- InGaZnO4 in a low-density amorphous state at 4.75 g/cm³, O atom (of a hydroxyl; neighbours Zn at 2.05 Å (which has 5 O), In at 2.21 Å (5 O), In at 2.37 Å (6 O); H at 0.981 Å; 0.98 Å from the defect) at interstitial H (charge +1; as a hydroxyl; nearest metals In at 2.6 Å, In at 2.6 Å, Zn at 2.8 Å, In at 2.8 Å and Zn at 3.0 Å): HSE06 on r²SCAN geometries (remark: such values missed their lab check; a learned potential made the glass) nuclear quadrupole coupling constant C_Q of ¹⁷O -6.36 MHz, η (EFG) 0.65
- the gas-phase dissociative ionization e⁻ + SnCl2(NH3) → SnCl(NH3)⁺ + Cl + 2 e⁻: ωB97M-V//ωB97X-D3(BJ) (remark: not checked against measurements) thermochemical reaction threshold ΔE(0 K) 10.32 eV
- W (110), bare, reaction AlMe3 → C3H8Al* + H* (by C-H scission; AlMe3 = trimethylaluminium) at a full inhibitor layer of bis(dimethylamino)dimethylsilane (bound by SiMe2(NMe2)2 → SiC4H12N* + C2H6N*; 1.3 per nm²), 1.48 nm² of surface per supercell: optB88-vdW//r²SCAN+rVV10 (remark: not checked against measurements) energy change of reaction from isolated reactants to adsorbed products -0.86 eV
- Si (silicon), substitutional Al adjacent to Li at an interstitial site, minimum-energy configuration at every charge state: DD-r²SCAN V_rel (q = 0) 10.8 Å³, slope of the defect formation energy versus biaxial strain in the (001) plane (tensile positive) for charge state 0 -84 meV/%, minimum ∂E_form/∂ε over orientations, uniaxial tension along [110] with lateral relaxation, charge state 0 -46 meV/%, rate of change of the formation energy with uniaxial-stress tensile strain along [110], q = 0, highest value over orientations -33 meV/%
- neutral Fe atom interacting with a neutral Ba atom in vacuum, lowest state found, classical two-body scattering using the repulsive portion of V(R), COM collision energy: scalar-relativistic LDA (remark: not checked against measurements) transport cross section at 100 eV 4.08 Å², transport cross section at 300 eV 2.68 Å², transport cross section at 1000 eV 1.51 Å², transport cross section at 3000 eV 0.802 Å²
- neutral H atom interacting with a neutral Rh atom in vacuum, lowest state identified, spin-unrestricted SCF: scalar-relativistic LDA (remark: unlike r2SCAN's) 2M_S at R = 0.3 Å 0.00, 2M_S at R = 0.35 Å 0.00
- polar orthorhombic (Pca21) Hf0.5Zr0.5O2 with Gd on 6.25% of the cation sites and compensating vacancies on 1.56% of the O sites, (111) film at -3% biaxial strain, one quasi-random Hf15Zr15Gd2O63 cell, single domain, axis 1 the long one and 3 along the polarization as counted from fluorite: DFT (LDA) (remark: not checked against measurements) elastic stiffness constant C11 429 GPa, elastic stiffness constant C22 405 GPa, elastic stiffness constant C33 377 GPa, elastic stiffness constant C23 141 GPa, elastic stiffness constant C13 175 GPa, elastic stiffness constant C12 204 GPa
- F_O at the 180° domain wall parallel to (100) in the tetragonal phase of PbTiO3, SrTiO3-clamped a and b axes, net charge +1 on the defect, crystal coordinates (0, 0.5, 0.5) in the non-polar parent cell, defect density on the wall 1 per 65 Å²: r²SCAN+rVV10 smallest F bond length, most stable domain-wall configuration 2.09 Å, q_Bader(F) at the most stable domain-wall site -0.82 e, shortest bond length of F in the energetically favoured domain 2.11 Å, net Bader charge of F in the lower-energy domain -0.82 e
- the reaction CH2CH* → CH2* + CH* on Si-terminated hexagonal MoSi2(10-11): rev-vdW-DF2 d_TS(C–C) of the breaking bond 2.00 Å, magnitude of the TS imaginary frequency with the slab atoms held fixed 448 1/cm, net Bader charge of the adsorbate at the transition state -1.86 e, ZPVE correction to the forward barrier height -0.10 eV
- Mo (Im-3m), free-standing 4.01 nm thick (110) film, 18 atomic layers: RPBE on rescaled r²SCAN geometries (remark: not checked against measurements) formation energy per atom relative to the parent bulk crystal at 0 K 0.131 eV/atom, surface excess energy based on nominal area at 0 K 2.65 J/m²
- cubic yttrium oxide, missing O atom adjacent to H at an interstitial site, charge -1, atom: O with 4 Y at 2.21 to 2.29 Å, 2.5 Å from the defect: HSE06 ΔSCF on r²SCAN geometries (remark: such values missed their lab check) change in oxygen 1s binding energy from its perfect-crystal value -0.38 eV
- unsupported 6-cation-layer ZrO2 (001) slab cleaved from the tetragonal P42/nmc phase, 3 adsorbed H2O per face per 26 Å² surface unit cell, indices based on a 3.6 × 3.6 × 5.2 Å unit cell: HSE06 on r²SCAN+rVV10 geometries (remark: not checked against measurements) energy of the parent bulk crystal relative to the bulk monoclinic (P21/c) phase 95.3 meV per cation
- reaction IrCp(CO)2* → Ir(cyclo[CCHCHCHCH])(CO)2* + H* on Si-terminated IrSi(011) (axes b < a < c): harmonic transition-state theory on RPBE//rev-vdW-DF2 log₁₀ of the forward rate constant k_f (s⁻¹) at 200 °C 9.3, log₁₀ of the forward rate constant k_f (s⁻¹) at 300 °C 10.1, log₁₀ of the forward rate constant k_f (s⁻¹) at 400 °C 10.7, lg(k_rev/s⁻¹) at 300 °C, site-normalised, unit coverages 4.4, log10 of the reaction probability per incident gas molecule at 300 °C -6.3
- the 180° domain wall on (110) in tetragonal KNbO3, at -1% biaxial strain across the polar axis: LDA on r²SCAN+rVV10 geometries (remark: not checked against measurements) σ_DW 20 mJ/m²
- hexagonal La2O3(0001) hydroxylated to 10.0 OH/nm², reaction O-H* + O-Hf(NEtMe)3* → (O)2Hf(NEtMe)2* + HNEtMe (later ligand exchange; following O-H* + Hf(NEtMe)4 → O-Hf(NEtMe)3* + HNEtMe; the grafted Hf is bonded to one O and one OH of the surface), slab model with a 1.20 nm² lateral cell: r²SCAN+rVV10 (remark: not checked against measurements) overall reaction energy, products separated 0.33 eV, E_rxn to the isolated products, best site sampled 0.26 eV, reaction energy to the adsorbed products, before desorption -0.53 eV, energy required to desorb the gaseous product 0.86 eV
- an isolated pair of neutral Cr and Ni atoms, lowest electronic state found: scalar-relativistic r²SCAN energy of the next electron configuration found above the lowest at 1.5 Å separation 0.26 eV, energy of the next electron configuration found above the lowest at 1.6 Å separation 0.20 eV, energy of the next electron configuration found above the lowest at 1.8 Å separation 0.07 eV, energy of the next electron configuration found above the lowest at 2 Å separation 0.01 eV
- the reaction CH3CH* → CH3C* + H* on Mo/N-terminated β-Mo2N(001): rev-vdW-DF2 (remark: this method missed its lab check) activation energy from the adsorbed reactant 0.03 eV
- HfCl4 adsorbed on bare rutile SnO2(110), coverage 0.78 per nm², intact: RPA@PBEsol//r²SCAN+rVV10 (remark: not checked against measurements; partly dissociated, with a bond stretched by over 18%; depends on the slab's thickness; at best metastable, as a reacted form is lower in r2SCAN+rVV10) energy of adsorption, negative when adsorption is favorable -2.94 eV
- clean (0001)-oriented α-Al2O3 surface, F atom (bonded to C; one of 3 alike) of intact adsorbed CF4, θ = 0.73 nm⁻²: r²SCAN+rVV10 d(F–C) 1.30 Å, height h above the top non-H atom of the adsorbate-free slab 2.6 Å
- gaseous Fe(C2Me2)(CO)3, name: (2-butyne)tricarbonyliron: B2GP-PLYP-D3(BJ)//ωB97X-D3(BJ) (remark: not checked against measurements; the double hybrid and the other functionals disagree; spin-contaminated) vertical electron affinity 0.11 eV, adiabatic electron affinity (EA_a) 0.24 eV, anion vertical detachment energy 0.58 eV
- MnCl2(10-14), reaction Mn(NH3)2* + 2 Cl* → Mn vacancy + MnCl2(NH3)2(g) at a top Mn atom (originally bonded to 5 Cl), 1.58 nm² cell: rev-vdW-DF2//r²SCAN+rVV10 (remark: not checked against measurements) ΔE_des of the etch product 2.18 eV
- SiCl4 adsorbate on an unpassivated Si0.5Ge0.5(100) substrate, p(2×2) buckled-dimer reconstruction, intact molecule, surface coverage 0.82 nm^-2: RPA+rSE@PBEsol//r²SCAN+rVV10 (remark: not checked against measurements; one random arrangement of the alloy; at best metastable, as a reacted form is lower in r2SCAN+rVV10) energy of adsorption, negative when adsorption is favorable -0.44 eV
- oxygen atom replacing selenium in a free-standing 2H-WSe2 monolayer: dielectric-dependent range-separated hybrid r²SCAN lowest-energy charge state for a mid-gap Fermi level 0.00 e, single stable charge state 0.00 e
- the fcc Ir(001) / 15.2 O atoms per nm² / fcc Ir(001) junction, listed from the bottom up, close-packed rows parallel: DFT-r2SCAN (remark: this method missed its lab check; an idealized interface; the parted faces rebuild; a lower structure may exist) smallest work of separation among the possible fracture planes 1.72 J/m²
- silicon–hydrogen bond cleavage by the OH⁻ ion in water for silicon modeled as a Si(SiH3)(OH)2-H cluster, 3 added explicit waters, c(etchant) = 1 mol/L, along the associative path: ωB97M-V/C-PCM//B3LYP-D4 (remark: this method missed its lab check) ΔG of the reactant complex vs. separated reactants (25 °C) -12.8 kJ/mol, ΔG‡(TS1) vs. separated reactants (Si–O formation, 25 °C) 26.2 kJ/mol, free energy of intermediate 1 (adduct) at 25 °C with respect to the separated reactants 2.5 kJ/mol, ΔG_TS2 relative to the free reactants (Si-H breaking, T = 25 °C) 24.9 kJ/mol, Gibbs free energy of the second intermediate (bond cleaved, new group on the central atom) relative to the separated reactants at 25 °C -4.9 kJ/mol, Gibbs free energy change at 25 °C from the isolated reactants to the third transition state (transfer of hydrogen) 1.6 kJ/mol
- tetragonal (P42/nmc) phase of ZrO2 doped with Sm on 12.5% of cation sites, with 3.12% of the O sites vacant for charge compensation, fully relaxed Zr28Sm4O62 supercell, one special quasi-random structure: DFT-PBEsol (remark: the same calculation in r2SCAN+rVV10 missed its lab check; the tetragonal cell is distorted, and is tetragonal only on average; the cell is held, and may deform if free) average clamped static dielectric constant 38.0, smallest eigenvalue of the static ε_r tensor at zero strain change 31.5, median principal value of the static relative permittivity tensor, constant strain 35.7, largest principal static dielectric constant at fixed strain 46.8
- α-beryllium oxide, N substitutional on O, -1 charge state, excluding phonon scattering by free carriers, isotropic average: PBEsol (partly with r²SCAN force constants) + T-matrix and Boltzmann transport (remark: the same calculation in r2SCAN missed its lab check on dopants that give free carriers; the defect's scattering is probably a little low; the change in the bonds probably reaches beyond the atoms calculated) lattice thermal conductivity (LTC) with 1 × 10^17 defects/cm^3 at T = 300 K 371 W/m-K, phononic thermal conductivity at 300 K with 1 × 10¹⁸ defects per cubic centimeter 370 W/m-K, κ_L at 300 K with 1 × 10¹⁹ defects/cm³ 364 W/m-K, lattice thermal conductivity κ_L (300 K, 1e20 defects/cm³) 320 W/m-K, lattice part of the thermal conductivity at 300 K with 1 × 10²¹ defects per cm³ 191 W/m-K
- ZnF2(110) facet, reaction Zn(C2H5)* + F* + Zn(C2H5)2(g) → Zn(C2H5)2* + ZnF(C2H5)(g) at a top Zn atom (originally bonded to 5 F), periodic surface cell, 1.65 nm² in area: r²SCAN+rVV10 (remark: not checked against measurements; a state may be metastable) reaction energy of ligand uptake 1.84 eV
- the Σ11 (332)[1-10] symmetric tilt grain boundary in rock-salt TiN: DFT-r2SCAN (remark: not checked against measurements) W_sep (work of separation) 3.48 J/m²
- H-transfer step from adsorbed Ru(C2H5) to the Ru(10-15) surface, Ru(C2H5)* → Ru(C2H4)* + H*: harmonic transition-state theory on rev-vdW-DF2 (remark: this method missed its lab check on barriers; the barrier may be too low, as DFT didn't follow the whole path) log₁₀ of the forward rate constant k_f (s⁻¹) at 200 °C 11.6, log₁₀ of the forward rate constant k_f (s⁻¹) at 300 °C 12.0, log₁₀ of the forward rate constant k_f (s⁻¹) at 400 °C 12.2, lg(k_rev/s⁻¹) at 300 °C, site-normalised, unit coverages 7.6
- the gas-phase ion-pair formation e⁻ + RuI2(CO)3 → RuI(CO)3⁺ + I⁻ + e⁻: B2GP-PLYP-D3(BJ)//ωB97X-D3(BJ) (remark: not checked against measurements) thermochemical reaction threshold ΔE(0 K) 7.04 eV
- gas-phase ion-pair dissociation e⁻ + RuCl(CO)4 → Ru(CO)4⁺ + Cl⁻ + e⁻: r²SCAN-D4//ωB97X-D3(BJ) (remark: not checked against measurements) thermochemical reaction threshold ΔE(0 K) 7.03 eV